DFT results

compound	symmetry	case	method	remark	result
Hf7TaC6N2	Cm	neutral hafnium monovacancy (site 6 of 7), 48-atom cell	PBEsol	-	density of states within about 0.4 eV of the Fermi energy 0.223 states/eV per atom
La3PbC	R-3m	-	PBEsol	-	density of states within about 0.4 eV of the Fermi energy 0.583 states/eV per atom
Ba3ScFe2O9	P-3m1	neutral iron monovacancy, 30-atom cell	HSE06	-	density of states within about 0.4 eV of the Fermi energy 0.046 states/eV per atom; spin polarization P close to the Fermi level -81.07 %; total spin magnetic moment of the cell 12 μ_B; largest atomic spin magnetic moment 2.802 μ_B
cubic Laves phase PuPt2	-	tungsten atom occupying a plutonium lattice site, 1 in 8	LDA	-	density of states within about 0.4 eV of the Fermi energy 2.131 states/eV per atom; spin polarization P close to the Fermi level 72.24 %; total spin magnetic moment of the cell 35.31 μ_B; largest atomic spin magnetic moment 4.878 μ_B
CoGaGe	P4/nmm	-	PBEsol	-	density of states within about 0.4 eV of the Fermi energy 0.473 states/eV per atom; spin polarization P close to the Fermi level 9.61 %; largest atomic spin magnetic moment 0.511 μ_B
purple plague (AuAl2)	Fm-3m	Mg substituting for Al, 3.12% Mg	HSE06	doubtful	density of states within about 0.4 eV of the Fermi energy 0.307 states/eV per atom
cubic PdSe2	-	zirconium atom occupying a palladium lattice site, 1 in 8	HSEsol	-	density of states within about 0.4 eV of the Fermi energy 0.470 states/eV per atom
Nb3Mo3AgAl	R3	-	r2SCAN+SOC	-	density of states within about 0.4 eV of the Fermi energy 1.003 states/eV per atom
TiMo3N4	P3m1	-	PBEsol	-	density of states within about 0.4 eV of the Fermi energy 0.406 states/eV per atom
Ba2Pt3AuGa4	P-4m2	neutral Au interstitial, 30-atom cell	r2SCAN	-	density of states within about 0.4 eV of the Fermi energy 0.463 states/eV per atom
Sc4AuSeS2	P2/m	neutral nitrogen interstitial, 32-atom cell	r2SCAN-L	-	density of states within about 0.4 eV of the Fermi energy 0.552 states/eV per atom
Sc4CNO2	I4/mmm	-	LDA	-	density of states within about 0.4 eV of the Fermi energy 0.205 states/eV per atom